Simulation summary

TASK run on V_S–Cl complex near the a-HfO2/1L-WS2 interface, 1.5 Å into the monolayer WS2 from interface 1 (remark: one site in one model; a metastable level in HSE06; includes a wider rearrangement of the stack; its depth differs with its charge; the same calculation in HSE06 missed its lab check) finished: E(0/-1) − Ev, 1L-WS2 = 1.23 eV